Simulation summary

Al adatom overlayer on Ir(111) (1.03 nm² surface supercell) was studied in optB88-vdW//rev-vdW-DF2 (remark: not checked against measurements), where its E_f per adsorbate at 1.0 nm⁻² (average, referenced to bulk Al) equals -1.30 eV, its E_f per adsorbate at 3.9 nm⁻² (average, referenced to bulk Al) equals -1.31 eV, its E_f per adsorbate at 5.8 nm⁻² (average, referenced to bulk Al) equals -1.34 eV, its E_f per adsorbate at 7.8 nm⁻² (average, referenced to bulk Al) equals -1.32 eV, its E_f per adsorbate at 9.7 nm⁻² (average, referenced to bulk Al) equals -1.30 eV and its E_f per adsorbate at 11.6 nm⁻² (average, referenced to bulk Al) equals -1.26 eV.